| Formula | Symmetry | System | Theory | Remark | Result |
|---|---|---|---|---|---|
| Sc-substituted polar orthorhombic ZrO2 with Sc on 6.25% of cation sites and 1.56% of the O sites vacant to compensate it | - | (111) film at 0% biaxial strain, one quasi-random Zr30Sc2O63 cell, uniform polarization reversal with oxygen crossing the cation planes, through Pbcm | r2SCAN+rVV10 | not checked against measurements | switching barrier E_b 135.1 meV per formula unit; E_reversed − E_initial (dopants fixed in place) 1.5 meV per formula unit; ½ΔP on switching, c-axis component 66.3 μC/cm2; out-of-plane P_s 38.6 μC/cm2 |
| one added water molecule (whole or as two hydroxyls) in amorphous In-Ga oxide (In:Ga = 2:1) | - | at a site beside a void where it rests at charge 0 as two hydroxyls, with O bonded to Ga at 1.88 Å, Ga at 1.98 Å, and O bonded to In at 2.14 Å, In at 2.20 Å, Fermi level at the conduction band minimum, against water vapour | HISS | a learned potential made the glass; not checked against measurements, and a related check on crystals missed; without dispersion; one site in one model | formation energy of the defect in the 0 charge state -1.42 eV |
| isolated neutral As–Os diatomic system | - | lowest electronic state found, head-on collision, by centre-of-mass energy | scalar-relativistic ωB97M-V | not checked against measurements; lacks spin-orbit coupling, which matters here | minimum internuclear distance at a collision energy of 1 eV 1.757 Å; minimum internuclear distance at a collision energy of 3 eV 1.696 Å; minimum internuclear distance at a collision energy of 10 eV 1.569 Å; minimum internuclear distance at a collision energy of 30 eV 1.389 Å; minimum internuclear distance at a collision energy of 100 eV 1.141 Å; minimum internuclear distance at a collision energy of 300 eV 0.906 Å |
| 4H-SiC(0001), with one H on each top Si atom | - | reaction Si-H* + Ru(EtCp)2 → Si-Ru(EtCp)* + EtCpH (Ru(EtCp)2 = bis(ethylcyclopentadienyl)ruthenium), 0.98 nm² cell | HSE06-D3(BJ)//r2SCAN+rVV10 | not checked against measurements; on the hexagonally stacked one of this polytype's two terraces; the gaseous product is hardly bound there | reaction energy from the separated reactants to the adsorbed products 2.70 eV |
| amorphous In-Ga-Zn oxide (In:Ga:Zn = 1:1:4) | - | Zn atom (bonded to 5 O; to 4 O without the defect; 3.49 Å from the defect) at an O vacancy holding two H (charge 0; as two H on metals; the missing O was bonded to 4 Zn; nearest metals Zn at 1.9 Å, Zn at 2.0 Å, Zn at 2.1 Å, Zn at 2.1 Å and Zn at 3.7 Å) | HSE06 on r2SCAN geometries | such values missed their lab check; a learned potential made the glass; includes a lasting rearrangement of the glass | ⁶⁷Zn quadrupole coupling C_Q (eQV_zz/h) 16.5 MHz |
| Rh2Si | Pnma | randomly placed Rh vacancies, 6.2 per 100 lattice sites, or 9% of the Rh sites, atoms at rest, averaged over directions | LDA + Kubo-Greenwood on PBEsol geometries | not checked against measurements; may be somewhat high, as the method gives the perfect crystal a resistivity too; the perfect host distorts too | residual (zero-temperature) resistivity 118 μΩ cm; ρ_res/c (c = defect concentration) 19 μΩ cm per % of sites |
| isolated neutral Be–Te diatomic system | - | lowest electronic state found, classical scattering by the repulsive part of the potential, Te striking Be at rest, by laboratory energy | scalar-relativistic r2SCAN | not checked against measurements | nuclear stopping power per unit atomic number density at 1516 eV 477 eV Å²; nuclear stopping power per unit atomic number density at 4548 eV 775 eV Å²; nuclear stopping power per unit atomic number density at 15159 eV 1140 eV Å²; nuclear stopping power per unit atomic number density at 45476 eV 1410 eV Å² |
| vacuum-separated Hf0.5Zr0.5O2 (001) slab containing 8 cation planes and constructed from the non-centrosymmetric orthorhombic structure (space group Pca2_1) | - | polar axis c, Hf and Zr in alternate planes, with 1 × (OH⁻ added on the positive face and H⁺ added on the negative face) per 26 Å² cell | HSE06 on r2SCAN+rVV10 geometries | not checked against measurements; sensitive to the arrangement of H; the k-mesh can miss a band edge | EA (bulk band edge, positive polar face) 1.94 eV; electron affinity χ of the negatively poled surface, referenced to the bulk conduction band minimum 1.55 eV |
| gas-phase reaction Al(C2H5)2(acac) → Al(C2H5)2 + acac | - | acac: acetylacetonate | ωB97M(2)//PBE0-D3(BJ) | not checked against measurements | enthalpy change for the reaction at 298 K 580.4 kJ mol⁻¹ |
| adsorbed In cluster of size n = 3 on an isolated MoS2 monolayer with a 1/16 fraction of S vacancies in its top S plane | - | lowest form found, unreacted with the surface | rev-vdW-DF2 | the same calculation in r2SCAN+rVV10 missed its lab check; a much lower form may have been missed; a cluster changed between flat and heaped in this method; the heaped form may be barely stable, or a saddle; the flat form isn't level | per-atom atomisation energy of the adsorbed cluster into gas-phase atoms, leaving the clean slab 2.21 eV |
| P42/nmc-phase Hf0.5Zr0.5O2 whose cation sites are 12.5% Al and whose O sites are 3.12% vacant, the vacancies compensating the dopant | - | stress-free, one quasi-random Hf14Zr14Al4O62 cell | HSE06 on r2SCAN+rVV10 geometries | the same calculation in r2SCAN+rVV10 missed its lab check; the polar phase is strongly distorted; a more distorted form of the stress-free polar phase is lower; the tetragonal cell is distorted, and is tetragonal only on average | relative energy with respect to the ferroelectric Pca2_1 phase -57.8 meV per formula unit |
| thermal ALD of PtSi on Si-terminated PtSi(011) (axes b < a < c) from Pt(MeCp)(CH3)3, then SiH3Cl | - | doses: 10 Pa for 2 s then 100 Pa for 10 s, with 5 s purges | a mean-field microkinetic model on rev-vdW-DF2 (worse than guessing on published processes) | this model missed its lab check; growth from the precursor alone may be false; the model has no sink for the precursor's carbon, so any that stays limits growth; saturation is unsure, as dense layers rebuild the surface; no growth of PtSi, with solid SiC favoured; that may be false, as this functional puts deposition too far uphill | net number of Pt atoms deposited per unit area per cycle at 100 °C 0.00 atoms/nm²; net number of Si atoms deposited per unit area per cycle at 100 °C 0.00 atoms/nm²; net number of Pt atoms deposited per unit area per cycle at 300 °C 0.00 atoms/nm²; net number of Si atoms deposited per unit area per cycle at 300 °C 0.00 atoms/nm²; net number of Pt atoms deposited per unit area per cycle at 400 °C 0.0082 atoms/nm²; net number of Si atoms deposited per unit area per cycle at 400 °C 0.0082 atoms/nm² |
| gas-phase dissociation Co(allyl)(CO)⁺ → Co(allyl) + CO⁺ | - | - | ωB97M-V//ωB97X-D3(BJ) | not checked against measurements; spin-contaminated | energy of dissociation at 0 K 9.12 eV |
| baddeleyite-type HfO2 | - | H interstitial, charge 0, spin 1/2, about C1 symmetry | r2SCAN on HSE06 geometries | this charge is never the stable one | net unpaired spin on all hydrogen atoms combined 0.59 electrons; net unpaired spin on all hafnium atoms combined 0.06 electrons; net unpaired spin on all oxygen atoms combined 0.35 electrons |
| P42/mnm SnO2 containing 5.7×10²⁰ F atoms/cm³ in place of 1.04% of the O atoms | - | periodic array of neutral dopants, at the undoped r2SCAN lattice, no spin-orbit coupling | LAK on r2SCAN geometries | not checked against measurements | Fermi energy measured from the bottom of the conduction band for rigid filling of the undoped host bands with as many electrons 0.861 eV; rigid-band density of states at the Fermi level of the undoped host at the same electron concentration 1.2e+21 per eV per cm³ |
| gas-phase dissociative ionization e⁻ + SnMe3Br → SnMe3 + Br⁺ + 2 e⁻ | - | - | B2GP-PLYP-D3(BJ)//ωB97X-D3(BJ) | not checked against measurements | thermochemical onset at 0 K 15.39 eV |
| surface-fluorinated β-Ga2O3(010), 11.6 F nm⁻² | - | ligand transfer F* + HCOOH → HCOO* + HF, which hands HCOO to a top Ga atom (originally bonded to 3 F and 2 O), 1.37 nm² cell | r2SCAN+rVV10 | the product has a lower form; the surface is metastable, as it has a lower form | d_O-Ga (new bond, product) 1.88 Å |
| w-AlN | - | Re replacing Al, charge +2, 2 unpaired electrons, no free-carrier scattering, 1e20 defects/cm³, averaged over directions | r2SCAN + T-matrix and Boltzmann transport | this method missed its lab check on dopants that give free carriers; leaves out scattering by the defect's spin or reorientation | κ_L (300 K, defect mass perturbation only) 121 W m-1 K-1 |
| layered hexagonal (held flat) Al0.75Sc0.25N with Ga on 8.33% of the cation sites | - | clamped to the wurtzite phase's (0001) plane at +2% biaxial strain, one quasi-random Al32Sc12Ga4N48 cell | r2SCAN+rVV10 | - | effective coordination of N atoms 3.9; average first-shell bond length of N 1.935 Å |
| isolated neutral Sn–Ir diatomic system | - | lowest electronic state found | scalar-relativistic r2SCAN | - | HOMO energy at 0.9 Å -4.54 eV; HOMO energy at 1 Å -5.07 eV; HOMO energy at 1.1 Å -4.78 eV; HOMO energy at 1.2 Å -4.31 eV; HOMO energy at 1.3 Å -3.88 eV; HOMO energy at 1.4 Å -4.28 eV |
| monoclinic (P21/c) ZrO2 with Ti on 6.25% of the cation sites | - | clamped to the polar phase's (001) plane at +2% biaxial strain, in its own lowest orientation, one quasi-random Zr30Ti2O64 cell | DFT (r2SCAN) | not checked against measurements | ε_r^S (static, mean) 21.7; clamped out-of-plane static permittivity, with the long and twofold axes both in the film plane 25.4; direction-averaged optical permittivity 4.93; smallest principal static relative permittivity, strain-clamped 17.5; intermediate principal value of the clamped static dielectric tensor 22.1; greatest principal value of the static relative permittivity tensor at zero strain change 25.6 |
| amorphous indium gallium zinc oxide with an atomic ratio of In:Ga:Zn = 4:2:3 | - | O atom (bonded to 3 In; 3.98 Å from the defect) at an O vacancy (charge +2; the missing O was bonded to 1 In, 1 Ga and 2 Zn; nearest metals Zn at 2.3 Å, Zn at 2.3 Å, Ga at 2.9 Å, Ga at 3.2 Å and In at 3.7 Å) | LAK on r2SCAN geometries | such values missed their lab check; a learned potential made the glass; includes a lasting rearrangement of the glass | ¹⁷O C_Q 5.46 MHz |
| a-InGaZnO4 model prepared by cooling at 270 K/ps | - | In atom (bonded to 5 O; 2.57 Å from the defect) at an O vacancy holding two H (charge +2; as one H on metal and a hydroxyl; the missing O was bonded to 3 Zn; nearest metals Zn at 1.8 Å, Zn at 2.2 Å, Zn at 2.5 Å, Zn at 3.2 Å and In at 3.7 Å) | DFT (r2SCAN) | such values missed their lab check, which had only other elements; a learned potential made the glass | ¹¹⁵In quadrupolar coupling constant C_Q -193 MHz; EFG asymmetry parameter η 0.67 |
| Yb:HfO2 in the non-polar Pbcn phase, with Yb on 6.25% of cation sites and compensating V_O on 1.56% of O sites | - | stress-free, one quasi-random Hf30Yb2O63 cell | HSE06 on r2SCAN+rVV10 geometries | not checked against measurements | relative energy with respect to the ferroelectric Pca2_1 phase 30.0 meV per formula unit |
| reaction C2H2* + O* → CHC* + OH* on the Mo(321) surface | - | - | rev-vdW-DF2 | - | carbon-hydrogen distance in the activated complex (bond being broken) 1.43 Å; length of the forming H-O bond in the transition state 1.29 Å; magnitude of the imaginary frequency at the transition state in the rigid-slab approximation 1526 1/cm; net Bader charge of the adsorbate at the transition state -2.13 e; ΔE_ZPE‡ for the forward reaction -0.12 eV |
| B31 NiSi | - | Ni vacancy neighboring Co replacing Ni, in the lowest form on its migration path | RPBE | a rival form or path lies close; not checked against measurements | relaxation volume -5.7 Å³ |
| NaCl-type MgO with 1 Ba substituted for Mg per 16 formula units | - | stress-free, space group Im-3m, pseudocubic axes a ≤ b ≤ c, single domain at 0 K and fixed strain | DFT-PBEsol | not checked against measurements; r2SCAN+rVV10 misses the rise in permittivity seen in real (Be,Mg)O films | c-axis relative permittivity between −1 and +1 MV/cm 20.9; electric-field-induced polarisation in the c direction at 1 MV/cm 1.76 μC/cm2; dielectric energy density at an applied field of 1 MV/cm in the c direction 0.88 J/cm³ |
| WC | P-6m2 | free-standing (0001) nanofilm (thickness 0.71 nm), 5 atomic layers, both faces W-terminated | RPBE on rescaled r2SCAN geometries | not checked against measurements | energy per atom relative to the bulk crystal at 0 K (excess atoms referenced to W metal) 0.592 eV per atom; 0 K surface excess energy per nominal area with a metallic W reservoir for off-stoichiometric atoms 3.18 J/m2 |
| gas-phase reaction Zr(MeCp)H3 → Zr(MeCp)H2 + H | - | - | a collision-limit estimate on ωB97M(2)//PBE0-D3(BJ) | not checked against measurements | upper-bound log10 k(p→∞) at 200 °C, with k in s⁻¹ -16.9; upper-bound log10 k(p→∞) at 300 °C, with k in s⁻¹ -10.9; upper-bound log10 k(p→∞) at 400 °C, with k in s⁻¹ -6.7 |
| organosilica glass (SiCOH) with equimolar CH3 and Si (model composition Si22C22O33H66) | - | reaction Si-CH3 + H2O → Si-OH + CH4 of one molecule with one Si-CH3 bond, at one 1.84 Å bond picked for a low transition state, with the attacked Si bonded to 3 O and 1 C, and the leaving C to 3 H and 1 Si at angles of 111°, 111° and 112° to the bond | rev-vdW-DF2 on r2SCAN+rVV10 geometries | not checked against measurements; the glass is a bond-switching model | insertion energy of the intact molecule from the gas phase to a site beside the bond in the empty glass -0.37 eV |
| vacuum-separated ZrO2 (011) slab containing 8 cation planes and constructed from the non-centrosymmetric orthorhombic structure (space group Pca2_1) | - | polar axis c, with 3 HCl taken up on each face per 38 Å² cell | one-shot HSE06 on r2SCAN+rVV10 orbitals and geometries | not checked against measurements; it may have no barrier to the lower form; some molecules are loosely bound and turn easily; sensitive to the arrangement of H; only metastable; the k-mesh can miss a band edge | EA (bulk band edge, positive polar face) 3.12 eV; electron affinity χ of the negatively poled surface, referenced to the bulk conduction band minimum 4.28 eV |
| Br-precovered (8.8 atoms/nm²), Si-terminated C54-TiSi2(111) with adsorbed SiH3 | - | 1.36 nm² cell | RPBE//rev-vdW-DF2 | the same calculation in rev-vdW-DF2 missed its lab check on clean surfaces; the surface itself rearranges; an adsorbed state may be short-lived; the layer has a lower arrangement that the search missed; the search may have missed a lower arrangement of the layer; may include a further rebuilding of the surface; the layer is metastable | formation energy with SiH4(g) and H2(g) as reference states 1.26 eV; change in adsorbate binding energy from the clean surface (positive = weakened, negative = strengthened) 1.23 eV |